ωB97M-V//ωB97X-D3(BJ) run on gaseous CH2FCHF2, name: 1,1,2-trifluoroethane (remark: unsure, as CCSD(T) disagrees) finished: IE_v = 12.56 eV